First-principles data

Q: What does RPBE on r2SCAN geometries give for Bi-for-Mo substitution in amorphous MoN (averaged over sites) (remark: not checked against measurements; a learned potential made the glass; only 2 sites gave a value; sites were chosen for an easy hop of the host's atom)?
A: The binding energy of the solute–V_Mo pair at neighbouring sites (positive = bound) is 1.74 eV and the ΔE‡ for the hop into a neighboring Mo vacancy is 0.49 eV.

Task: estimate the RPBE on r2SCAN geometries result for La-for-Mo substitution in amorphous MoN (averaged over sites) (remark: not checked against measurements; a learned potential made the glass; some hops differ from the host atom's; sites were chosen for an easy hop of the host's atom).
Answer: binding energy of the solute–V_Mo pair at neighbouring sites (positive = bound) 1.72 eV